Compound  System  Theory  Remark  Mean distance from F to 4 Ge neighbours (for the defect's F) [Å]
diamond-cubic Ge  Fᵢ defect, defect charge -1, -43m point symmetry, lattice constant taken from experiment  PBEsol  the cell may be too small; may depend on the cell's size and k-points  2.417